Ta₄VWMn₂ [P4/mmm], +1% biaxial strain parallel to (001) by PBEsol → density of states within about 0.2 eV of the Fermi level 0.672 states/eV per atom, energy relative to the unstrained cell 3.876 meV/atom, mean in-plane stress, positive in tension 4.177 GPa
LuRuZn₄ [F-43m] by HISS+SOC (remark: doubtful: the average over energy may be far from the value at the Fermi level itself, and can even change the other way) → density of states within about 0.2 eV of the Fermi level 0.292 states/eV per atom